Simulation summary

Mg-doped Σ13 (510)[001] symmetric tilt grain boundary in fcc Cu, one solute atom per 0.98 nm² by DFT (PBEsol) (remark: only its sign in r2SCAN was checked against measurements) => change in ideal work of separation per segregant atom, Rice-Wang thermodynamic model, segregant remaining at its as-fractured site (negative if embrittling) 0.22 eV
5-layer stack of BN in Ab Ca Ab Ba Ab stacking, sites lettered from the bottom, anions in capitals by rev-vdW-DF2 (remark: not checked against measurements) => interlayer distance between the facing atomic planes of layers 1 and 2 from the bottom 3.269 angstrom, interlayer distance between the facing atomic planes of layers 2 and 3 from the bottom 3.259 angstrom, interlayer distance between the facing atomic planes of layers 3 and 4 from the bottom 3.275 angstrom, interlayer distance between the facing atomic planes of layers 4 and 5 from the bottom 3.284 angstrom
gas-phase reaction Bi(SiH3)Cl2 → BiCl2 + SiH3 by a collision-limit estimate on ωB97M-V//PBE0-D3(BJ) (remark: not checked against measurements) => log₁₀ of the upper-bound high-pressure-limit rate coefficient in s⁻¹ at 200 °C -4.0, log₁₀ of the upper-bound high-pressure-limit rate coefficient in s⁻¹ at 300 °C -0.2, log₁₀ of the upper-bound high-pressure-limit rate coefficient in s⁻¹ at 400 °C 2.5
cleavage of the Si–Si bond in the Si cluster model SiH$_2$(OH)-SiH$_2$OH by aqueous F⁻, 3 further explicit waters, etchant at 1 mol/L, associative path by r²SCAN-D4/SMD//B3LYP-D4 (remark: this method missed its lab check) => Gibbs energy of activation at 25 °C taken as the largest increase from the reactants or any preceding minimum 62.6 kJ mol⁻¹, base-10 logarithm of the per-bond Eyring rate in s⁻¹ at 25 °C and an etchant concentration of 1 mol L⁻¹ 1.8
Zn and Si co-doped wurtzite GaN (12.5% and 12.5% of cation sites, respectively), stress-free, one quasi-random Ga36Zn6Si6N48 cell by r²SCAN+rVV10 => Bader charge of Ga (average) 1.67 e, Bader charge of Si (average) 3.14 e, Bader charge of Zn (average) 1.12 e, Bader charge of N (average) -1.78 e
H$_2$SO$_4$-assisted SiF$_3$-N(SiH$_3$)$_2$ + H2O reaction (aqueous Si–N cleavage, silicon nitride cluster model), 3 further explicit waters, etchant at 1 mol/L, its parts already together, associative path by r²SCAN-D4/SMD//B3LYP-D4 (remark: this method missed its lab check; ωB97M-V's Si-N barriers are far below those from measured etch rates) => Gibbs energy of activation at 25 °C taken as the largest increase from the reactants or any preceding minimum 45.1 kJ mol⁻¹, log10 of the Eyring rate constant per bond (s⁻¹) at 25 °C and 1 M preassociated etchant 4.9
niobium carbide (NbC) in Fm$\bar{3}$m, cobalt diffusion by exchange with a vacancy, on Nb's site, paired with a vacancy of Nb by RPBE on r²SCAN geometries (remark: not checked against measurements; the ideal crystal is unstable in this method) => solute–vacancy binding energy (positive = attractive) 0.00 eV
gaseous TaCl(NMe2)⁻, triplet, anion of: chloro(dimethylamido)tantalum by ωB97X-D3(BJ) (remark: a ground state's spin is unsure) => zero-point energy 2.226 eV
interstitial H near the interface of amorphous HfO2 on amorphous SiO2, 5.5 Å into the amorphous HfO2 from interface 2, bonded to 1 O at charge +2, bonded to 3 Hf at charge -1 by r2SCAN meta-GGA (remark: one site in one model; a metastable level in HSE06; the H stays a proton, with its electrons on the stack's own atoms; the same calculation in HSE06 missed its lab check) => defect level (0/-1) above E$_V$ of a-HfO$_2$ 1.22 eV
Cr_i (intralayer) in free-standing monolayer 2H-WSe$_2$ by dielectric-dependent range-separated hybrid r²SCAN (remark: the same atoms are lower as another defect; such values missed their lab check) => E(2+/1+) - E$_{VBM}$ 0.17 eV, E$_{CBM}$ - E(2+/1+) 2.41 eV, (+2/+1) transition level referenced to vacuum -5.60 eV, E(1+/0) - E$_{VBM}$ 1.10 eV, donor ionization energy (1+/0) 1.48 eV, (+1/0) transition level referenced to vacuum -4.67 eV
trivalent Si center back-bonded to two N atoms and one O atom near the Si(001)/Si$_4$O$_5$N$_2$ interface, 4.1 Å into the amorphous Si4O5N2 from interface 1, total charge 0, reaction: Si-H + HF → Si-F + H2 by r2SCAN meta-GGA (remark: one path at one site in one model; an end point may not be fully relaxed; more than one step, with one saddle converged; not checked against measurements) => activation barrier in the forward direction 1.04 eV
aqueous [MnF3(H2O)3]⁻, distorted octahedral, sextet by B3LYP-D4/C-PCM with no outer waters => highest harmonic vibrational frequency 3813 cm-1
MoOI$_3$* on Si-terminated Mo$_3$Si(110) by optB88-vdW//rev-vdW-DF2 (remark: the same calculation in rev-vdW-DF2 missed its lab check) => adsorption energy, with more negative values meaning stronger binding -4.12 eV, formation energy (reference phases: Mo(s), HI(g), H$_2$O(g), H$_2$(g)) -5.19 eV
NMe3 adsorbed on bare Cu2O(111), coverage 0.81 per nm², intact by rev-vdW-DF2//r²SCAN+rVV10 => E$_{ad}$ (negative values indicate attraction to the surface) -1.65 eV
amorphous 2:1:1 indium-gallium-zinc oxide, O atom (bonded to 1 In, 1 Ga and 1 Zn; 2.66 Å from the defect) at an O vacancy holding two H (charge +2; as one H on metal and a hydroxyl; the missing O was bonded to 2 Ga and 1 Zn; nearest metals Ga at 1.8 Å, Ga at 1.9 Å, Zn at 2.1 Å, Ga at 2.5 Å and Ga at 3.7 Å) by HSE06 on r²SCAN geometries (remark: such values missed their lab check; a learned potential made the glass) => NQCC C_Q for ¹⁷O 5.74 MHz
α-cristobalite SiO2(101) with 4.9 single silanols per nm², O atom (in C6H14O3V; bonded to C and V; one of 2 alike) of the adsorbed product of the step O-H* + VO(OiPr)3 → O-VO(OiPr)2* + iPrOH, coverage 0.61 per nm² by HSE06 ΔSCF on r²SCAN+rVV10 geometries (remark: its lab check passed, but had no case like this; the product may have lower forms) => BE(O 1s) relative to E$_{vac}$ of the surface prior to adsorption (single-line experimental calibration) 537.41 eV, ΔBE(O 1s) vs. the substrate peak -0.54 eV
B(OH)$_2$-OSi(OH)$_3$ + NH$_3$ reaction in water (B–O cleavage, borosilicate glass cluster model), 3 further explicit waters, etchant at 1 mol/L, associative path by B3LYP-D4/C-PCM (remark: this method missed its lab check) => Gibbs free energy rise ΔG (25 °C, between the two barrier-defining points of ωB97M-V) 80.4 kJ mol⁻¹
dissociation of adsorbed Mo((CH$_3$)$_3$CN)(N(CH$_3$)$_2$) into Mo(N(CH$_3$)$_2$)* and (CH$_3$)$_3$CN* on Mo(321) by rev-vdW-DF2 (remark: this method puts whole depositions too far uphill; a ligand is bound by another atom than usual) => energy of reaction with all species adsorbed separately 0.09 eV
In in place of one Ir atom 1.8 Å below the Ir(100) surface by BEEF-vdW on rescaled rev-vdW-DF2 geometries (remark: the same calculation in rev-vdW-DF2 missed its lab check on pure metals; the real surface reconstructs, unlike this one) => ΔE$_{sub}$ (In from InH$_3$(g) − 3/2 H$_2$(g), Ir to Ir(s)) -1.28 eV, energy of segregation from the corresponding site 3.8 Å deep to this site (negative if favorable) 0.10 eV
intermediate complex in the ligand exchange Ga(CH$_3$)$_3$ + AlI$_3$ → Ga(CH$_3$)$_2$I + Al(CH$_3$)I$_2$ in the gas phase, singlet, with both the old and the new bonds by ωB97M-V//ωB97X-D3(BJ) (remark: not checked against measurements) => relative enthalpy at 298 K (vs. separated reactants) -89.4 kJ mol⁻¹
CH$_3$C(CH$_3$)NH/ε-TaN(10$\bar{1}$1) (N-terminated surface) by rev-vdW-DF2 (remark: this method missed its lab check) => adsorption energy, with more negative values meaning stronger binding -2.99 eV, reaction energy to form it from the gases CH$_4$, NH$_3$ and H$_2$ 0.14 eV
wurtzite GaN in P63mc, Sc on Ga's site, neutral, averaged over directions by HSE06 (partly with r²SCAN force constants) + T-matrix and Boltzmann transport (remark: the same calculation in r2SCAN missed its lab check; from a small supercell, whose images affect the defect strongly) => lattice thermal conductivity (LTC) with 1 × 10^17 defects/cm^3 at T = 300 K 238 W/(m K), k$_L$ (300 K, defect conc. 1e18 cm⁻³) 238 W/(m K), k$_L$ (300 K, defect conc. 1e19 cm⁻³) 229 W/(m K), k$_{ph}$ (300 K, defect conc. 1e20 cm⁻³) 177 W/(m K), lattice thermal conductivity at 300 K for a defect concentration of 1 × 10²¹ cm⁻³ 75.1 W/(m K)
gas-phase reaction Hf(NMe2)(OH)3 → Hf(OH)3 + NMe2 by r²SCAN-D4//PBE0-D3(BJ) (remark: not checked against measurements) => bond-breaking enthalpy at 298 K 351.4 kJ mol⁻¹
AlN(10-10), with one F on each top Al and one H on each top N by PBEsol ΔSCF on r²SCAN+rVV10 geometries (remark: its lab check passed, but had no case like this) => E$_B$(N 1s) (interior site ~6 Å deep, E$_{vac}$ = 0, calibrated to one experimental line) 403.50 eV
amorphous InGaZnO4 of low density (5.24 g/cm³), Zn atom (bonded to 4 O; 3.96 Å from the defect) at an O vacancy holding one H (charge +1; as H on metal; the missing O was bonded to 2 Ga and 1 Zn; nearest metals Ga at 1.7 Å, Ga at 1.8 Å, Zn at 3.4 Å, Ga at 3.9 Å and In at 3.9 Å) by r2SCAN meta-GGA (remark: not checked against measurements; a learned potential made the glass; without the cell's charged background, about 0.2 eV higher per unit of positive charge; with the core hole its sign may differ) => initial-state ΔBE(Zn 1s) vs. the Zn mean in the defect-free film -0.06 eV, initial-state Zn 1s core-level binding energy shift relative to the same atom in the defect-free structure 0.05 eV
SiC (4H polytype, (0001) surface, one H bound to each top Si), reaction Si-H* + Hf(NMe2)4 → Si-NMe2* + HfH(NMe2)3 (Hf(NMe2)4 = tetrakis(dimethylamido)hafnium), 0.98 nm² cell, gas at 10 Pa by transition-state theory on r²SCAN+rVV10 (remark: this method missed its lab check on sticking probabilities; on the hexagonally stacked one of this polytype's two terraces; with estimated vibrations) => log10 of the attempt frequency for reaction from the adsorbed state in s⁻¹ at 250 °C 9.9, log10 of the rate constant from the adsorbed state in s⁻¹ at 250 °C -9.3
the gas-phase dissociative ionization e⁻ + SiH3(NsBu2) → SiH2(NsBu2) + H⁺ + 2 e⁻ by ωB97M-V//ωB97X-D3(BJ) (remark: not checked against measurements) => thermochemical threshold E$_{th}$(0 K) 17.25 eV
Hf$_{0.5}$Zr$_{0.5}$O$_2$ in the tetragonal P42/nmc phase with 6.25% anion-site N substitution and compensating vacancies on 3.12% of the O sites, stress-free, one quasi-random Hf16Zr16O58N4 cell by HSE06 on r²SCAN+rVV10 geometries (remark: not checked against measurements) => calculated E$_{gap}$ (counting any defect levels) 4.96 eV
pseudomorphic Ti on bare TaC(100) by r²SCAN+rVV10 (remark: this method missed its lab check on wetting) => formation energy per atom of monolayer 1 relative to the unstrained bulk metal (negative = wetting) -0.11 eV, layer-resolved formation energy per atom, ML 2, relative to unstrained bulk metal -0.20 eV, layer-resolved formation energy per atom, ML 3, relative to unstrained bulk metal 0.16 eV, formation energy of the first monolayer per unit area, from the bulk metal and the bare substrate -0.18 J m⁻², binding energy per atom of the first monolayer relative to free atoms (positive = bound) 4.98 eV
non-crystalline silicon oxycarbide containing 9 atom % C but no H (simulation cell Si$_{42}$C$_{10}$O$_{64}$), reaction Si-C + H2 → Si-H + H-C of one molecule with one Si-C bond, at one 2.05 Å bond picked for a low transition state, with the attacked Si bonded to 2 O and 2 C, and the leaving C to 4 Si at angles of 100°, 101° and 113° to the bond, at the transition state by r²SCAN+rVV10 (remark: the glass is a bond-switching model; other bonds change too) => net charge on the attacked Si by Bader partitioning 2.99 e, Bader charge on the leaving C atom -2.55 e, Bader charge on the attacking H atom of the molecule -0.29 e, Bader charge on the transferred H atom 0.09 e
GaAs in F-43m, interstitial Cu at the Ga core of the 30° Shockley partial, Burgers vector 1/6⟨112⟩, line along ⟨110⟩, glide plane (111), core structure: glide set, with its core atoms paired along the line, one defect per 16.0 Å of line by HSE06 on r²SCAN geometries (remark: not checked against measurements) => equilibrium charge state q at the dislocation core for E$_F$ = E$_{VBM}$ + E$_g$/2 1 e, ground-state charge of the defect in bulk material away from the dislocation, E$_F$ at the middle of the band gap 1 e
wurtzite CoO(0001) with 5.7 bridging OH per nm² (a model of native cobalt oxide), MoCl5 adsorbed on a full inhibitor layer of acetic acid (bound by AcOH + OH* → C2H3O2* + H2O; 5.7 per nm²), less one molecule per cell,, 1.40 nm² cell by r²SCAN+rVV10 (remark: it binds more strongly between the inhibitors) => closest Cl···H contact, Cl of the molecule to H of the surface 2.21 angstrom, closest Cl···Co contact, Cl of the molecule to Co of the surface 2.34 angstrom, z(Mo, precursor) − z(top heavy atom, undisturbed layer) 0.8 angstrom, net charge of the adsorbed molecule by Bader charge analysis -0.76 e